r²SCAN+rVV10 gives amorphous Si₃₅.₉Sr₆.₈O₁₄.₉N₄₂.₄ (remark: a learned potential made the glass) a harmonic heat capacity (100 K) of 0.195 J/(g K), a harmonic heat capacity (150 K) of 0.320 J/(g K), a harmonic heat capacity (200 K) of 0.432 J/(g K), a harmonic heat capacity (250 K) of 0.528 J/(g K), a harmonic heat capacity (300 K) of 0.609 J/(g K) and a harmonic heat capacity (400 K) of 0.730 J/(g K).
r²SCAN+rVV10 gives amorphous Sb-S-Ge (36 at.% S and 19 at.% Ge, balance Sb) (remark: a learned potential made the glass) a harmonic heat capacity (100 K) of 0.207 J/(g K), a harmonic heat capacity (150 K) of 0.249 J/(g K), a harmonic heat capacity (200 K) of 0.272 J/(g K), a harmonic heat capacity (250 K) of 0.284 J/(g K), a harmonic heat capacity (300 K) of 0.292 J/(g K) and a harmonic heat capacity (400 K) of 0.300 J/(g K).